Computed values

tetragonal Sr$_{4}$Ca$_{3}$Mg (space group P4/mmm), (101) surface, top layer a half layer of Mg, then Sr / r²SCAN / outer atoms move out from slab middle (Mg): -0.16 Å